Calculated properties

DFT-r2SCAN gives MgGa₂S₄ in P-3m1, No. 164 an optical dielectric constant calculated with r2SCAN of 5.18. DFT-r2SCAN predicts that Ag2MgGeS4 in I-42m has an optical dielectric constant calculated with r2SCAN of 5.78.